Calculated properties

When the reaction CHCHCCC* → C2H2* + CCC* on Co/Si-terminated CoSi2(110) is calculated with r2SCAN+rVV10//rev-vdW-DF2 (remark: the same calculation in rev-vdW-DF2 missed its lab check; a much lower path may exist), the intrinsic activation energy of the surface step, from the adsorbed reactant is 2.15 eV. We ran optB88-vdW//rev-vdW-DF2 on the reaction Ni(iPr-amd)2* → Ni(iPr-amd)* + iPr-amd* on Al/Ni-terminated NiAl(110) precovered with 4.9 C2H5 per nm² (1.64 nm² cell, iPr-amd: N,N'-diisopropylacetamidinate) (remark: the same calculation in rev-vdW-DF2 missed its lab check on clean surfaces' barriers; the barrier may be too high, as the path starts above the reactants' lowest state) and found that its intrinsic activation energy of the surface step, from the adsorbed reactant is 3.10 eV and its transition-state energy relative to the gas-phase reactant is 1.75 eV. We ran optB88-vdW//rev-vdW-DF2 on the reaction Al(CH3)F* → Al(CH3)* + F* on Rh(100) (remark: the same calculation in rev-vdW-DF2 missed its lab check) and found that its intrinsic activation energy of the surface step, from the adsorbed reactant is 0.95 eV. When the reaction Mo((CH3)3CN)2(N(CH3)2)2* → Mo(CH3C(CH2)(CH3)N)((CH3)3CN)(N(CH3)2)2* + H* on Mo(321) precovered with 5.4 CO per nm² (1.67 nm² cell) is calculated with rev-vdW-DF2 (remark: this method missed its lab check on clean surfaces' barriers), the intrinsic activation energy of the surface step, from the adsorbed reactant is 0.61 eV, the transition-state energy relative to the gas-phase reactant is -2.67 eV and the change in transition-state energy from the clean surface, with both energies relative to the gas is 1.40 eV. When the reaction Ir(C2H4)2(Cp)* → Ir(C2H4)(Cp)* + C2H4* on Ir(211) precovered with 4.4 CO per nm² (simulation cell of 1.82 nm² in the surface plane) is calculated with r2SCAN+rVV10//rev-vdW-DF2 (remark: the same calculation in rev-vdW-DF2 missed its lab check on clean surfaces' barriers; an adsorbate's ring lies on the surface, and has nearly left its metal; the barrier may be far too high, as the path may not begin at the reactant's lowest pose), the intrinsic activation energy of the surface step, from the adsorbed reactant is 0.98 eV and the reverse reaction barrier with respect to separately adsorbed products is 2.19 eV. When the reaction Ir(CH3C(O)CHC(CH2)O)(acac)* → Ir(acac)* + CH3C(O)CHC(CH2)O* on Si-terminated IrSi(011) (axes b < a < c) (acac: acetylacetonate) is calculated with optB88-vdW//rev-vdW-DF2 (remark: the same calculation in rev-vdW-DF2 missed its lab check; the barrier may be far too high, as the path may not begin at the reactant's lowest pose), the intrinsic activation energy of the surface step, from the adsorbed reactant is 0.79 eV. We ran r2SCAN+rVV10//rev-vdW-DF2 on the reaction cyclo[CCCCHCHCH]* → CCHCHCHCC* on Si-terminated tetragonal WSi2(112) precovered with 14.5 Si per nm² (simulation cell of 1.24 nm² in the surface plane) (remark: the same calculation in rev-vdW-DF2 missed its lab check on clean surfaces' barriers; the surface itself rearranges; the layer rearranges into a lower form than its reference; the search may have missed a lower arrangement of the layer) and found that its intrinsic activation energy of the surface step, from the adsorbed reactant is 2.45 eV. We ran RPBE//rev-vdW-DF2 on the reaction AlH(CH3)2* → AlH(CH3)* + CH3* on Al/Sc-terminated Al3Sc(111) precovered with 8.6 Cl per nm² (1.16 nm² cell) and found that its intrinsic activation energy of the surface step, from the adsorbed reactant is 1.52 eV. When the reaction (CH3)3CNH2* → CH3C(CH2)(CH3)NH2* + H* on Ru(0001) precovered with 1.3 COD per nm² (1.59 nm² cell, cod: 1,5-cyclooctadiene) is calculated with RPBE//rev-vdW-DF2, the intrinsic activation energy of the surface step, from the adsorbed reactant is 0.90 eV. When the reaction AlH(CH3)2* → AlH(CH3)* + CH3* on Al-terminated RuAl(100) precovered with 1.9 tmm per nm² (1.07 nm² cell, tmm: trimethylenemethane) is calculated with rev-vdW-DF2 (remark: this method missed its lab check on clean surfaces' barriers), the intrinsic activation energy of the surface step, from the adsorbed reactant is 1.08 eV, the reverse reaction barrier with respect to separately adsorbed products is 0.68 eV, the transition-state energy relative to the gas-phase reactant is -0.91 eV and the change in transition-state energy from the clean surface, with both energies relative to the gas is 0.41 eV. When Hf(NH)F* dissociation into HfF* and NH* on the Hf/N-terminated HfN(100) surface is calculated with rev-vdW-DF2 (remark: this method missed its lab check; the saddle has no imaginary mode on a rigid slab), the intrinsic activation energy of the surface step, from the adsorbed reactant is 2.68 eV. We ran RPBE//rev-vdW-DF2 on the reaction Hacac* → acac* + H* on Al-terminated Ni2Al3(10-11) (Hacac: acetylacetone (enol), acac: acetylacetonate) and found that its intrinsic activation energy of the surface step, from the adsorbed reactant is 1.17 eV and its transition-state energy relative to the gas-phase reactant is -0.31 eV.